Simulation summary

1. InGa2Te3 (space group C2/m): r²SCAN+rVV10 shifted to the HSE06 gap calculated blueshift of the absorption onset from the bandgap 0.13 eV, absorption threshold for vertical transitions at α = 10 μm⁻¹ 2.47 eV, optical absorption coefficient for vertical transitions at a wavelength of 589 nm 4.5 per μm, ideal solar cell efficiency for a 0.5 μm thick absorber with direct absorption only 26.1 %
2. Co4InAs3 (space group Imm2): r²SCAN shortest Co–As distance 2.26 Å, shortest Co–In distance 2.67 Å
3. RhIr2Pt (space group Pmm2): r²SCAN ω_p 7.73 eV, rms electron group velocity at E_F 5.79 ×10⁵ m/s, product of resistivity and mean free path 5.15 ×10⁻¹⁶ Ω m², lowest Drude plasma frequency 6.94 eV, ω_p,max 8.17 eV, ρ × λ (best axis) 4.67 ×10⁻¹⁶ Ω m²
4. Ti2Fe2Rh2InAl (space group P-4m2): r²SCAN occupation n_5s per In atom 1.2, band center ε_5s − E_F of occupied In states -6.80 eV, occupation n_5p per In atom 2.7, band center ε_5p − E_F of occupied In states -3.20 eV, occupation n_3p per Al atom 2.5, band center ε_3p − E_F of occupied Al states -3.30 eV
5. AgH3C5O3S (space group P-1): HSE calculated band gap E_g 3.71 eV
6. Cd4PoSe3 (space group Pmm2): r²SCAN+rVV10 V/N 30.5 Å³/atom
7. Sn8IrSr4 (space group Pmm2): r²SCAN total DOS at the Fermi energy calculated with SOC 0.46 per eV per atom
8. AlPd3Zr2 (space group P6_3/mmc): r²SCAN R at λ = 450 nm 58 %, R at λ = 550 nm 56 %, R at λ = 633 nm 57 %, R at λ = 650 nm 59 %